Calculated properties

Sr-åkermanite (strontium magnesium disilicate) (P-42_1m) | r²SCAN+rVV10 | G: 49 GPa | modulus of elasticity: 125 GPa
pyrochlore yttrium hafnate | r²SCAN+U | ρ_calc: 7.51 g cm⁻³ | formation energy with respect to competing phases: 34 meV/atom
CsSr2LaMg8Al8N16 (I4/m), (310) face | r2SCAN meta-GGA | ionisation energy: 2.37 eV
Cs3SeS4 (P-1) | r²SCAN+rVV10 | ρ_calc: 3.48 g cm⁻³ | formation energy with respect to competing phases: 39 meV/atom | cohesive energy per atom: 3.10 eV atom⁻¹